compound & symmetry & case & lab value & method & remark & result \\
\hline
α-cristobalite SiO2 & - & neutral vacant O site, 24 atoms/cell & undoped SiO2 (quartz, P3121): band gap = 9.0 eV (approximate) & GW (G0W0@r²SCAN) & - & calculated max. energy gap near E_F 8.521 eV; calculated HOMO-LUMO gap 8.521 eV \\
MnNiSe2O8 & P-3m1 & - & - & HSE06 & not the ground state & calculated max. energy gap near E_F 3.862 eV; calculated HOMO-LUMO gap 3.862 eV; maximum atom-resolved spin moment 4.643 Bohr magnetons \\
Ga6PAs5 & Pm & Sn substituting for As (site 3 of 5), 1 in 10 & - & HSE06 & - & calculated max. energy gap near E_F 0.574 eV; calculated HOMO-LUMO gap 0.000 eV \\
rhombohedral Ca2HgI4 & R-3m, #166 & neutral vacant Ca site, 28 atoms/cell & - & GW (G0W0@r²SCAN) & doubtful & calculated max. energy gap near E_F 2.957 eV \\
monoclinic Mg4CdZnO6 & C2/m, #12 & neutral vacant Mg site (site 1 of 2), 24 atoms/cell & - & LDA & - & calculated max. energy gap near E_F 2.278 eV; calculated HOMO-LUMO gap 0.000 eV \\
cubic SrTiO3 & Pm-3m & - & band gap = 3.2 eV (bulk) & HSE06 & - & calculated max. energy gap near E_F 3.322 eV; calculated HOMO-LUMO gap 3.322 eV \\
Rh2O3(II)-type Al2O3 & - & Zr-for-Al substitution, substituted fraction x = 1/16 & undoped Al2O3 (α, R-3c): band gap = 8.8 eV (300 K) & r²SCAN+rVV10 & doubtful: the cell isn't fully relaxed & calculated max. energy gap near E_F 5.150 eV; calculated HOMO-LUMO gap 0.910 eV \\
zinc blende BeSe & - & Sn-for-Be substitution, substituted fraction x = 1/16 & undoped BeSe (adamantine, F-43m): band gap = 4.3 eV (300 K) & vdW-DF3-opt1 & - & calculated max. energy gap near E_F 1.278 eV; calculated HOMO-LUMO gap 0.970 eV \\